crystal; symmetry; theory; remark; magnetization M [μB/atom]
triclinic Ba7La16Cu4MgPt4O40; P1, triclinic; r2SCAN+U; the magnetic order is undecided; 0.06